CdI2-type magnesium iodide, nanosheet, 1-layer
functional: DFT-LDA
ionization potential (IP): 6.46 eV

ordered In₀.₇₅Ga₀.₂₅S (Cm), nanosheet, 1-layer
functional: PBE+D3(BJ)
remark: doubtful
ionization potential (IP): 6.42 eV